First-principles data

With r²SCAN, we obtain for SrCuO6I (P312) (+1.5% [1-100] uniaxial strain, lateral dimensions fixed) (remark: without LO-TO splitting) an ω_max(Γ) of 698 cm-1.
Calculations on Ta4CoSi (I422) (+1.6% [110] uniaxial strain) with PET-OMat-S (machine-learned potential) yield a total energy per atom referenced to zero strain of 2.989 meV/atom and a uniaxial stress (tension positive) of 3.755 GPa.
With PET-OMat-S (machine-learned potential), we obtain for Ga2AlInAs3Sb (Cm) (+1% isotropic strain within the (100) plane) an average volume per atom of 27.0 Å^3/atom.
Calculations on TiRh2Sn (I4/mmm) with PET-MAD-S 1.6 (machine-learned potential) (remark: without LO-TO splitting) yield an ω_max(Γ) of 235 cm-1.
Calculations on BaCu2In (R-3m) with LDA yield an average DOS within approximately ±0.2 eV of the Fermi level of 0.565 states/eV per atom and an average Fermi velocity of 5.353 10⁵ m/s.
Calculations on Na2InBiI6 (R3) with HSE06 yield a calculated E_g (direct) of 2.261 eV.
Calculations on KHg2InSe4 (I222) with r²SCAN+rVV10 yield a harmonic average of the effective mass of holes over crystal directions of 1.192 m₀.
Calculations on CsGdS2 (P6_3/mmc) with r²SCAN yield a maximum site-projected spin moment of 6.973 μ_B.
With r²SCAN, we obtain for Cd3HgS2Se2 (R3m) an effective mass of electrons of 0.08 m₀.
With GGA-PBEsol, we obtain for La2YScO6 (P1) a mean clamped-ion dielectric constant of 4.400 and a long-wavelength refractive index n_∞ averaged over polarisation directions of 2.098.
With r²SCAN, we obtain for cubic LiZnSb an average volume per atom of 21.3 Å^3/atom.
Calculations on SnPbSeTe (Pmc2_1) with r²SCAN+rVV10 yield an average volume per atom of 30.4 Å^3/atom.